{"formula": "[HfCl₂(H₂O)₅]²⁺(aq)", "case": "distorted pentagonal bipyramidal, singlet", "xc": "B3LYP-D4/C-PCM with no outer waters", "shortest hafnium–chlorine bond length [Å]": 2.417, "longest Hf–Cl bond [Å]": 2.476, "shortest Hf–O(water) distance [Å]": 2.200, "max. hafnium–water bond length r(Hf–O_w) [Å]": 2.272}